First-principles data

Compound  Space group  Functional  Remark  Result
PtCu5  C2/m  SevenNet-0 (machine-learned potential)  -  modulus of rigidity (Hill average) 42.07 GPa; aggregate Young's modulus Y (VRH) 115.6 GPa; Poisson's ratio from the Hill-averaged bulk and shear moduli 0.374; polycrystalline longitudinal elastic wave velocity vl 4.304 km/s; aggregate shear-wave velocity VS 1.932 km/s; Debye characteristic temperature from elastic data 278.9 K
monoclinic ScPb2TaO6  #14  PBEsol  -  modulus of rigidity (Hill average) 67.86 GPa; aggregate Young's modulus Y (VRH) 179.5 GPa; relative energy vs. the Fm-3m polymorph -21.00 meV/atom; Poisson's ratio from the Hill-averaged bulk and shear moduli 0.323; polycrystalline longitudinal elastic wave velocity vl 5.287 km/s
orthorhombic Ti4MnCo  #65  MACE-MPA-0 (machine-learned potential)  -  modulus of rigidity (Hill average) 44.56 GPa; aggregate Young's modulus Y (VRH) 121.4 GPa; Poisson's ratio from the Hill-averaged bulk and shear moduli 0.362; polycrystalline longitudinal elastic wave velocity vl 5.901 km/s; aggregate shear-wave velocity VS 2.747 km/s; Debye characteristic temperature from elastic data 379.4 K
tetragonal NdIrInGa4  #123  SevenNet-l3i5 (machine-learned potential)  -  modulus of rigidity (Hill average) 28.15 GPa; aggregate Young's modulus Y (VRH) 76.42 GPa; elastic stiffness constant C11 142.1 GPa; elastic stiffness constant C12 52.35 GPa; elastic stiffness constant C13 71.08 GPa; elastic stiffness constant C33 129.3 GPa
cubic YReNi4  #216  PET-OMat-S (machine-learned potential)  -  modulus of rigidity (Hill average) 35.04 GPa; aggregate Young's modulus Y (VRH) 97.76 GPa; elastic stiffness constant C11 220.3 GPa; elastic stiffness constant C12 122.5 GPa; elastic stiffness constant C44 27.96 GPa; Poisson's ratio from the Hill-averaged bulk and shear moduli 0.395
tetragonal GeSeS  #127  SevenNet-l3i5 (machine-learned potential)  -  modulus of rigidity (Hill average) 19.54 GPa; aggregate Young's modulus Y (VRH) 53.24 GPa; elastic stiffness constant C11 90.39 GPa; elastic stiffness constant C12 68.50 GPa; elastic stiffness constant C13 44.69 GPa; elastic stiffness constant C33 87.83 GPa
tetragonal Rb2CaMgSb2  #115  PET-MAD-S 1.6 (machine-learned potential)  -  modulus of rigidity (Hill average) 13.12 GPa; aggregate Young's modulus Y (VRH) 32.55 GPa; elastic stiffness constant C11 45.04 GPa; elastic stiffness constant C12 7.17 GPa; elastic stiffness constant C13 12.87 GPa; elastic stiffness constant C33 32.69 GPa
trigonal ordered Rb0.5Cs2.5As  #156  MACE-MPA-0 (machine-learned potential)  -  modulus of rigidity (Hill average) 2.63 GPa; aggregate Young's modulus Y (VRH) 7.23 GPa; elastic stiffness constant C11 13.45 GPa; elastic stiffness constant C12 11.31 GPa; elastic stiffness constant C13 3.92 GPa; elastic stiffness constant C33 20.52 GPa
triclinic C20H10Br8O4  #2  SevenNet-l3i5+D3(BJ) (machine-learned potential)  doubtful: it relaxed to a cell whose proportions differ from the given one's by over 8%  modulus of rigidity (Hill average) 3.47 GPa; aggregate Young's modulus Y (VRH) 9.05 GPa; Poisson's ratio from the Hill-averaged bulk and shear moduli 0.303
trigonal Ti2Co3Zn  #164  SevenNet-0 (machine-learned potential)  -  modulus of rigidity (Hill average) 43.78 GPa; aggregate Young's modulus Y (VRH) 121.8 GPa; elastic stiffness constant C11 253.8 GPa; elastic stiffness constant C12 157.6 GPa; elastic stiffness constant C13 144.4 GPa; elastic stiffness constant C33 280.1 GPa
tetragonal YIr2GeP  #107  MACE-MPA-0 (machine-learned potential)  -  modulus of rigidity (Hill average) 65.51 GPa; aggregate Young's modulus Y (VRH) 173.6 GPa; elastic stiffness constant C11 293.7 GPa; elastic stiffness constant C12 107.5 GPa; elastic stiffness constant C13 111.5 GPa; elastic stiffness constant C33 243.8 GPa
TaTi2Mo3  I4/mmm  PET-MAD-S 1.6 (machine-learned potential)  -  modulus of rigidity (Hill average) 41.29 GPa; aggregate Young's modulus Y (VRH) 114.5 GPa; elastic stiffness constant C11 223.6 GPa; elastic stiffness constant C12 148.7 GPa; elastic stiffness constant C13 133.6 GPa; elastic stiffness constant C33 236.2 GPa
Sn3S5Te  P31m  rev-vdW-DF2  -  modulus of rigidity (Hill average) 18.75 GPa; aggregate Young's modulus Y (VRH) 46.98 GPa; elastic stiffness constant C11 105.5 GPa; elastic stiffness constant C12 29.97 GPa; elastic stiffness constant C13 15.24 GPa
RuCo2NiAl2  P3m1  r2SCAN  doubtful  modulus of rigidity (Hill average) 100.5 GPa; aggregate Young's modulus Y (VRH) 257.6 GPa; elastic stiffness constant C11 365.1 GPa; elastic stiffness constant C12 127.7 GPa; elastic stiffness constant C13 93.60 GPa; elastic stiffness constant C33 407.5 GPa
hexagonal BaCo3Ni2  #191  PET-OMat-S (machine-learned potential)  -  modulus of rigidity (Hill average) 18.35 GPa; aggregate Young's modulus Y (VRH) 51.23 GPa; elastic stiffness constant C11 91.04 GPa; elastic stiffness constant C12 78.25 GPa; elastic stiffness constant C13 64.38 GPa; elastic stiffness constant C33 149.2 GPa
orthorhombic ordered Mg0.75Zn0.25Se0.75Te0.25  #25  MACE-MPA-0 (machine-learned potential)  -  modulus of rigidity (Hill average) 18.64 GPa; aggregate Young's modulus Y (VRH) 49.33 GPa; Poisson's ratio from the Hill-averaged bulk and shear moduli 0.323; polycrystalline longitudinal elastic wave velocity vl 4.365 km/s; aggregate shear-wave velocity VS 2.230 km/s; Debye characteristic temperature from elastic data 245.4 K